Computed values

Cs2LiAlF6 (Fm-3m)
functional: BSE on r2SCAN
linear dichroism at the Li 1s absorption edge: 0.000 Mb
BSE core-exciton binding energy of the first Li K-edge peak: 2.9 eV